{"formula": "fergusonite NbO4Y", "case": "titanium replacing niobium, site fraction 1/4", "xc": "PET-OMat-S (machine-learned potential)", "substitution energy [eV]": 1.11}
{"formula": "Bi2O2Te", "sg": "I4/mmm", "case": "(101) surface, 7.7 Å film", "xc": "PBE", "surface energy [J/m²]": 0.34}
{"formula": "zinc-blende SiGe", "sg": "F-43m", "observed": "Si0.5Ge0.5 (alloy, amorphous): optical gap 1.45 eV (film, hydrogenated a-Si,Ge:H, about 50 at.% Ge, glow discharge, Tauc plot)", "xc": "HSE03", "calculated band gap [eV]": 0.96}
{"formula": "(110)-oriented half-Heusler BiPtY surface", "case": "slab thickness = 11.9 Å", "xc": "PBEsol", "work function [eV]": 3.68}